First-principles data

## monoclinic Bi2In2Cu (space group C2/c, No. 15), In_{Bi}[0], 30-atom host supercell, chemical potentials taken from the elemental phases
HSE results
remark: doubtful: it includes the strain energy of another functional's geometry
ΔE_f: -0.02 eV

## Na2PbGeSe4 (space group Cm), neutral Na vacancy, 32-atom cell, from the pure elements
PBEsol+D3(BJ) results
remark: doubtful: it includes the strain energy of another functional's geometry
ΔE_f: 2.85 eV

## orthorhombic AuLaS2 (space group Pbcm, No. 57), S_{i}[0], 32-atom host supercell, chemical potentials taken from the elemental phases
HSE results
remark: doubtful: it includes the strain energy of another functional's geometry
ΔE_f: 1.34 eV

## Co4SnSb12 (space group Im-3), neutral Sb vacancy, 34-atom cell, from the pure elements
optB86b-vdW results
remark: doubtful: it includes the strain energy of another functional's geometry
ΔE_f: -0.44 eV

## monoclinic NbTa11 (space group C2/m, No. 12), Va_{Ta}[0] (site 3 of 5), 36-atom supercell, Ta-rich conditions
GGA-PBEsol results
ΔE_f: 3.25 eV

## Ca3STe2 (space group P63/mmc), neutral S vacancy, 36-atom cell, from the pure elements
PET-OMAD-S (machine-learned potential) results
ΔE_f: 4.48 eV

## MoCrPt14 (space group P4/mmm), neutral Cr-on-Pt antisite (site 1 of 5), 32-atom cell, from the pure elements
GGA-PBEsol results
ΔE_f: -0.74 eV

## Sr2CoZnO2Se2 (space group Cm), neutral O interstitial, 32-atom cell, from the pure elements
HSE results
remark: doubtful: it includes the strain energy of another functional's geometry
ΔE_f: -0.19 eV

## tetragonal V2TaHfGe2 (space group P4mm, No. 99), Hf_{V}[0], 24-atom host supercell, chemical potentials taken from the elemental phases
GGA-PBEsol results
ΔE_f: 0.57 eV

## cubic NbTi3N (space group Pm-3m, No. 221), Nb_{i}[0], 35-atom host supercell, chemical potentials taken from the elemental phases
HSE results
remark: doubtful: it includes the strain energy of another functional's geometry
ΔE_f: 5.32 eV

## La2AgSi (space group P21/m), neutral Si interstitial, 32-atom cell, from the pure elements
DFT-LDA results
remark: doubtful: it includes the strain energy of another functional's geometry
ΔE_f: -0.57 eV

## tetragonal CdAg2GeTe4 (space group I-4, No. 82), Va_{Ag}[0] (site 1 of 2), 32-atom host supercell, chemical potentials taken from the elemental phases
DFT-LDA results
remark: doubtful: it includes the strain energy of another functional's geometry
ΔE_f: 0.74 eV

## orthorhombic Ni3Pt3Ge4 (space group Amm2, No. 38), Va_{Ni}[0] (9-fold site), 30-atom host supercell, chemical potentials taken from the elemental phases
AM05 results
remark: doubtful: it includes the strain energy of another functional's geometry
ΔE_f: 1.03 eV

## trigonal VWS3Se (space group P3m1, No. 156), Va_{V}[0] (next to 3 S and 3 Se), 36-atom host supercell, chemical potentials taken from the elemental phases
r2SCAN+D3(BJ) results
remark: doubtful: the cells may differ in a second way, such as a distortion that only some of them made, so their differences needn't come from the stated change
ΔE_f: 4.54 eV

## cubic Mg4As3 (space group I-43d, No. 220), Mg_{i}[0], 56-atom supercell, Mg-rich conditions
PET-MAD-S 1.6 (machine-learned potential) results
ΔE_f: 0.41 eV

## trigonal lanthanum yttrium oxide (space group P3m1, No. 156), Va_{O}[0] (3-fold site), 30-atom host supercell, chemical potentials taken from the elemental phases
WC results
remark: doubtful: it includes the strain energy of another functional's geometry
ΔE_f: 6.59 eV